We ran TASK on r²SCAN geometries on diamond (Fd-3m) with N on 0.781% of the C sites (1.4×10²¹ cm⁻³) (periodic array of neutral dopants, at the undoped r2SCAN lattice, site symmetry 3m, no spin-orbit coupling) (remark: not checked against measurements) and found that its calculated mean energy of the minority-spin in-gap impurity band above the valence band maximum is 4.07 eV, its calculated minority-spin in-gap impurity band minimum (energy above the VBM) is 3.71 eV, its calculated energy above E_v of the top of the minority-spin impurity band in the band gap is 4.31 eV, its occupancy of the minority-spin in-gap impurity band is 0.0 %, its degree of localisation on N of the minority-spin impurity band in the gap is 17 % and its degree of localisation of the minority-spin in-gap impurity band on the atoms neighbouring N is 38 %.

When bulk SiGe (F-43m) in which 0.926% of the silicon sites are occupied by nitrogen (impurity density 2.2×10²⁰ cm⁻³) (ordered alloy supercell, periodic charge-neutral doping, pristine r2SCAN lattice constants, SOC not included) is calculated with LAK on r²SCAN geometries (remark: not checked against measurements), the calculated mean energy of the minority-spin in-gap impurity band above the valence band maximum is 0.83 eV, the calculated minority-spin in-gap impurity band minimum (energy above the VBM) is 0.67 eV, the calculated energy above E_v of the top of the minority-spin impurity band in the band gap is 0.88 eV, the occupancy of the minority-spin in-gap impurity band is 1 %, the degree of localisation on N of the minority-spin impurity band in the gap is 12 % and the degree of localisation of the minority-spin in-gap impurity band on the atoms neighbouring N is 35 %.

When 3C-SiC (F-43m) with Ga on 0.926% of the C sites (4.5×10²⁰ cm⁻³) (periodic array of neutral dopants, at the undoped r2SCAN lattice, no spin-orbit coupling) is calculated with LAK on r²SCAN geometries (remark: not checked against measurements), the calculated mean energy of the minority-spin in-gap impurity band above the valence band maximum is 1.17 eV, the calculated minority-spin in-gap impurity band minimum (energy above the VBM) is 1.12 eV, the calculated energy above E_v of the top of the minority-spin impurity band in the band gap is 1.22 eV, the occupancy of the minority-spin in-gap impurity band is 67 %, the degree of localisation on Ga of the minority-spin impurity band in the gap is 30 % and the degree of localisation of the minority-spin in-gap impurity band on the atoms neighbouring Ga is 26 %.

When 4H-SiC (space group P6₃mc) in which B replaces 6.25% of the C atoms (3.0×10²¹ cm⁻³) (neutral dopant in a periodic supercell, quasi-cubic site with 4 Si neighbors, undoped r2SCAN lattice parameters, 3m site symmetry, without SOC) is calculated with HSE06 on r²SCAN geometries (remark: not checked against measurements; another form is close in energy, and other methods may prefer it; its carriers are neither clearly free nor bound; the valence band edge is ill-defined), the calculated mean energy of the minority-spin in-gap impurity band above the valence band maximum is 0.65 eV, the calculated minority-spin in-gap impurity band minimum (energy above the VBM) is -0.31 eV, the calculated energy above E_v of the top of the minority-spin impurity band in the band gap is 1.33 eV, the occupancy of the minority-spin in-gap impurity band is 22 %, the degree of localisation on B of the minority-spin impurity band in the gap is 28 % and the degree of localisation of the minority-spin in-gap impurity band on the atoms neighbouring B is 29 %.